tetragonal Cu2 O2 Sr1 in I41/amd, +2.25% [110] uniaxial strain by rigid-ion Morse (force field) (remark: doubtful: it relaxed to a cell whose proportions differ from the given one's by over 8%) → average volume per atom 14 A^3/atom